Computed values

GeClBr (Pnma) by PBE0-1/3 → calculated smallest direct gap 4.874 eV
zirconium molybdenum silicide (ZrMoSi$_{2}$) (Pmc2$_{1}$, No. 26) by r2SCAN+rVV10 → formation energy -0.52 eV/atom
Sb$_{2}$O$_{2}$Se (I4/mmm, No. 139) by HSE06 → calculated smallest direct gap 1.578 eV, hole mass (harmonic mean over directions) 0.427 m_e
Na$_{2}$CdSiSeTe$_{3}$ (Cm, No. 8) by r2SCAN+rVV10+SOC → calculated smallest direct gap 0.911 eV